Simulation summary

| formula | symmetry | theory | computed least direct gap by G0W0 with spin-orbit coupling [eV] | computed excess of the least direct gap over the band gap by G0W0 with spin-orbit coupling [eV] |
|---|---|---|---|---|
| monoclinic CaMoO4 | C2/m | G0W0 from r2SCAN (with r2SCAN's spin-orbit coupling added) | 7.09 | 0.00 |